{"formula": "Ti3TaGa2N2", "sg": "P3m1", "xc": "HSE06 hybrid DFT", "DOS within ~0.2 eV of EF [states/eV per atom]": 0.344, "Voigt–Reuss–Hill shear modulus [GPa]": 118.4, "VRH Young's modulus [GPa]": 294.1, "second-order elastic constant C11 [GPa]": 334.8, "second-order elastic constant C12 [GPa]": 113.9, "second-order elastic constant C13 [GPa]": 120.2}
{"formula": "Pb2SiGe3", "sg": "Cm", "case": "at 6 GPa", "xc": "r2SCAN meta-GGA", "DOS within ~0.2 eV of EF [states/eV per atom]": 0.049}